PBEsol run on BiCdSeS (R3m) finished: energy of formation = -0.30 eV/atom
HSE06 run on Al4Ni2TaTi (Pmm2) finished: energy of formation = -0.35 eV/atom
rev-vdW-DF2 run on Bi2Si3Se9 (P6_3/m) finished: mean electron mass = 0.68 m_e
rVV10 run on C6H5N3OSe (P2_1), at 6 GPa finished: volume = 8.8 Å³/atom
r2SCAN run on PdTiGe (P-62m), +0.8% uniaxial strain along [0001] finished: mean transverse strain = -0.297 %
PBEsol+SOC run on Ti2MnPd2CoAl2 (P-4m2) (remark: doubtful) finished: net moment = 0.02 μB/atom
vdW-DF-cx run on tetragonal IrTi, -1.6% uniaxial strain along [001] finished: calculated band gap = 0.00 eV; vs experimental value: unstrained IrTi (phase not stated): band gap 0 eV (a metal, no gap)
vdW-DF2 run on RbGeO (I4/mmm), at 2 GPa finished: density of states within about 0.2 eV of the Fermi level = 0.200 states/eV per atom
r2SCAN run on Cd5MgSe4Te2 (P3m1), +1.6% uniaxial strain along [11-20] finished: calculated band gap = 0.63 eV
r2SCAN run on Ta3As2 (P4/m) finished: volume = 17.0 Å³/atom
HSE12 run on Cd2CaS3 (C2/m) finished: volume = 21.1 Å³/atom
PBEsol run on Ba2SbBr (R-3m) (remark: doubtful) finished: mean electronic relative permittivity = 7.355, long-wavelength refractive index (mean over directions) = 2.712
MACE-MPA-0+D3(BJ) (machine-learned potential) run on SnBi2ZrO6 (R3) finished: lowest optical phonon at the zone centre (negative if imaginary) = 65.40 cm⁻¹
DD-RSH-CAM run on C7H8N4S (P21), at 1 GPa finished: calculated smallest direct gap = 5.320 eV
r2SCAN run on NbTiPt6 (P4/mmm), on the lattice of NbCrPt6 finished: density of states within about 0.2 eV of the Fermi level = 1.011 states/eV per atom
rVV10 run on C6ClI2N3O6 (C2) (remark: without LO-TO splitting) finished: top optical phonon = 1490 cm-1